Simulation summary

a free-standing (112) film of 8 cation layers cut from tetragonal (P42/nmc) HfO2, indexed on a 3.6 × 3.6 × 5.2 Å cell, with 1 × (O replaced by NH) on each face per 36 Å² cell / r2SCAN+rVV10 (remark: not checked against measurements; it may have no barrier to the lower form; only metastable) / mean cation Bader charge in cation layer 1 (counted from the surface, mean of both faces) 2.57 e / mean cation Bader charge in cation layer 2 (counted from the surface, mean of both faces) 2.64 e / mean cation Bader charge in cation layer 3 (counted from the surface, mean of both faces) 2.68 e / mean cation Bader charge in cation layer 4 (counted from the surface, mean of both faces) 2.67 e
m-ZrO2 (001) slab in vacuum (P21/c, 6 cation layers), 1x2 slab supercell without adsorbates / r2SCAN+rVV10 (remark: not checked against measurements) / mean cation Bader charge in cation layer 1 (counted from the surface, mean of both faces) 2.60 e / mean cation Bader charge in cation layer 2 (counted from the surface, mean of both faces) 2.67 e / mean cation Bader charge in cation layer 3 (counted from the surface, mean of both faces) 2.67 e